First-principles data

Q: What does GGA-PBEsol give for the (331) surface of Ti2NbSn in Fm-3m?
A: The work function Φ is 4.24 eV.

Q: What does r²SCAN give for the tetragonal Mn₂Co₅SiB₂ (110) surface in P4/mbm?
A: The work function Φ is 4.39 eV.

Task: estimate the r²SCAN result for a (100) slab of tetragonal PrPd₄Sb₂ (praseodymium palladium antimonide) in P4₂/mnm.
Answer: work function Φ 3.21 eV

Task: estimate the r²SCAN result for the tetragonal intermetallic HfAg (001) surface in P4/nmm.
Answer: work function Φ 4.16 eV

Task: estimate the r²SCAN result for a (11-21) slab of hexagonal V₅Ge₃ (vanadium germanide) in P6₃/mcm.
Answer: work function Φ 4.17 eV

Task: estimate the r²SCAN result for a (114) slab of tetragonal Fe₇Ge (iron germanide) in I4/mmm.
Answer: work function Φ 4.74 eV

Q: What does r²SCAN give for the CaFe2O4-type NaTi₂O₄ (100) surface?
A: The work function Φ is 2.07 eV.

Task: estimate the r²SCAN result for the monoclinic intermetallic Zr₂Ni₆Cu (100) surface in C2/m (spin-unpolarized).
Answer: work function Φ 4.05 eV